First-principles data

stishovite (SiO2) (P42/mnm, tetragonal), (001)-oriented surface, 5.4 Å film by PBEsol => specific surface energy 1.22 J/m²; vs experiment: SiO2 (amorphous): mean surface energy = 0.27 J/m² (surface enthalpy)
wurtzite GaSb (P63mc), (10-10) surface, 3.7 Å film by WC (remark: doubtful: it includes the strain energy of another functional's geometry) => specific surface energy 0.43 J/m²
CdZnTe2 (I-42d), (110) surface, 4.4 Å film by PET-OMat-S (machine-learned potential) => specific surface energy 0.17 J/m²
(010)-oriented AgW3 surface (Cmmm, orthorhombic), 8.8 Å film by PBE (remark: doubtful: it includes the strain energy of another functional's geometry) => specific surface energy 2.30 J/m²
(11-20)-oriented WTaN2 surface (P-6m2, hexagonal), 5.8 Å film by PET-OMat-S (machine-learned potential) => specific surface energy 1.96 J/m²
(010)-oriented CrMoW2N4 surface (Cm, monoclinic), 5.7 Å film by PBE (remark: doubtful: it includes the strain energy of another functional's geometry) => specific surface energy 2.13 J/m²
(010)-oriented PdFe3 surface (Cmmm, orthorhombic), 6.3 Å film by WC (remark: doubtful: it includes the strain energy of another functional's geometry) => specific surface energy 2.33 J/m²
(101)-oriented L10 PtPd surface (P4/mmm, tetragonal), 11.2 Å film by PBE (remark: doubtful: it includes the strain energy of another functional's geometry) => specific surface energy 1.35 J/m²
MgZn2Se3 (P3m1), (11-20) surface, 8.1 Å film by SevenNet-l3i5 (machine-learned potential) => specific surface energy 0.38 J/m²
(11-20)-oriented AlGaInAs3 surface (P3m1, trigonal), 4.1 Å film by PBEsol => specific surface energy 0.54 J/m²
(110)-oriented VN surface (F-43m, cubic), 10.8 Å film by PBEsol (remark: doubtful: it includes the strain energy of another functional's geometry) => specific surface energy 1.70 J/m²
6R-CaGe2 (R-3m), (11-20) surface, 8.0 Å film by PBEsol => specific surface energy 0.87 J/m²
(001)-oriented Mo2WSi6 surface (C222, orthorhombic), 19.6 Å film by PET-OMAD-S (machine-learned potential) => specific surface energy 1.82 J/m²
(11-20)-oriented hexagonal delafossite CuScO2 surface, 4.8 Å film by PBE (remark: doubtful: it includes the strain energy of another functional's geometry) => specific surface energy 1.10 J/m²
(10-10)-oriented TiWC2 surface (R-3m, rhombohedral), 3.5 Å film by PBE => specific surface energy 2.64 J/m²
Ta2NbC3 (Immm), (001) surface, 9.4 Å film by PBEsol => specific surface energy 3.68 J/m²
CoPt (Pmma), (001) surface, 4.6 Å film by MACE-MPA-0 (machine-learned potential) => specific surface energy 1.67 J/m²
(010)-oriented ordered Ga0.75Al0.25N surface (Cm, monoclinic), 4.7 Å film by PBEsol => specific surface energy 2.09 J/m²
TiWO5 (Pmn21), (100) surface, 3.8 Å film by WC (remark: doubtful: it includes the strain energy of another functional's geometry) => specific surface energy 0.53 J/m²
(101)-oriented GeCu2O4 surface (I-42m, tetragonal), 4.1 Å film by PBE => specific surface energy 0.47 J/m²
(100)-oriented YFeAsS surface (P4/nmm, tetragonal), 4.4 Å film by PBE => specific surface energy 0.35 J/m²
SnCdSeTe (R3m), (11-20) surface, 4.3 Å film by r2SCAN (remark: doubtful: it includes the strain energy of another functional's geometry) => specific surface energy 0.12 J/m²
BN (F-43m), (110) surface, 8.9 Å film by PBEsol => specific surface energy 3.16 J/m²
(001)-oriented Ni surface, 7.0 Å film by MACE-MPA-0 (machine-learned potential) => specific surface energy 3.18 J/m²; vs experiment: Ni (Fm-3m): mean surface energy = 2.28 J/m²